Calculations on the In0.25Al0.6875Ga0.0625N/In0.1875Al0.5Ga0.3125N heterojunction (substrate: GaN(10−10)) with HSE06 with spin–orbit coupling yield a CBO (In0.1875Al0.5Ga0.3125N relative to In0.25Al0.6875Ga0.0625N) of 0.051 eV.

Calculations on Sn4As3 (R-3m, No. 166) with MS2 yield a formation energy of -0.1 eV per atom.

With r²SCAN, we obtain for 193Ir Mössbauer spectroscopy of Ir2ZrScCa (I-4m2, No. 119) a Mössbauer quadrupole splitting of iridium of -3.88 mm/s, an electric field gradient (EFG) Vzz at iridium nuclei of -25.1 ×10²¹ V/m² and a (Vxx − Vyy)/Vzz at the Ir site of 0.06.

With r2SCAN+rVV10, we obtain for HgMgSeS (R3m, No. 160) an electric field gradient (EFG) Vzz at mercury nuclei of -3.11 ×10²¹ V/m² and a (Vxx − Vyy)/Vzz at the Hg site of 0.00.

With r2SCAN with HSE06 band edges, we obtain for interstitial Au in ZnAu2F8 (P21/c) (in the growth that favours it most) (remark: further charges may be stable) a formation energy at the VBM for charge state +2 of -0.98 eV and a formation energy at the VBM for charge state +1 of -0.18 eV.

With r²SCAN, we obtain for cubic Laves phase Ir2Eu an electric field gradient (EFG) Vzz at iridium nuclei of -22.8 ×10²¹ V/m², a (Vxx − Vyy)/Vzz at the Ir site of 0.00, a size of the Ir NMR quadrupolar coupling CQ of 449 MHz and a position of the highest-frequency peak in the iridium NQR spectrum of 224 MHz.

With r²SCAN, we obtain for PtNiCaSi2 (I-4m2, No. 119) an electric field gradient (EFG) Vzz at platinum nuclei of -3.78 ×10²¹ V/m², a (Vxx − Vyy)/Vzz at the Pt site of 0.00 and a (Vxx − Vyy)/Vzz at the Si site of 0.47.

Calculations on TiNb2O7 (Cm) with r2SCAN with spin–orbit coupling (remark: The holes are so heavy that they may hop rather than move in bands, which the calculation assumes) yield a Seebeck coefficient S (undoped, DOS scattering, 900 K) of -1034 μV/K.